Calculated properties

CaGe3S4 [Pm]
functional: rVV10
a-axis lattice constant: 4.077 Å
lattice parameter b: 3.890 Å
unit-cell parameter c: 11.30 Å

Ra₂MgF₆(1 0 0) surface [#139], 6.1 Å thin film
functional: r2SCAN meta-GGA
surface energy: 0.67 J m⁻²

LiBaSr3B3N6 [R-3m]
functional: r2SCAN meta-GGA
remark: doubtful: the cell and its end members may not have kept one structure
enthalpy of mixing ΔH_mix from the Im-3m end members LiSr₄B₃N₆ and LiBa₄B₃N₆: -2.206 meV atom⁻¹

BaAuAl₆ [#123], gallium replacing aluminum (GaAl) (5-fold site), 1 out of 24
functional: HSE06 hybrid DFT
D(E) averaged from about 0.4 eV below to about 0.4 eV above E_F: 0.216 states/eV per atom